{"formula": "clean (100) surface of copper", "case": "Xe atom (bonded to Cu of the surface) of reacted XeF2 (split into Xe (on Cu) and 2 × F (on Cu)), adsorption density 0.99 nm⁻²", "xc": "r²SCAN ΔSCF on r²SCAN+rVV10 geometries", "remark": "not checked against measurements; other products may be lower", "EB(Xe 3d5/2) + Φ(adsorbate-free surface) − EB(Xe 3d5/2 of Xe bonded to 2 F in gas-phase XeF2) [eV]": -4.86, "xenon 3d5/2 chemical shift (initial-state part, relative to xenon bonded to 2 F in XeF2 vapour, after adding the work function of the surface without adsorbates) [eV]": -2.75, "final-state (FS) term of the Xe 3d5/2 CLS (ref. Xe bound to 2 F in XeF2 gas, adsorbate-free surface WF added) [eV]": -2.11}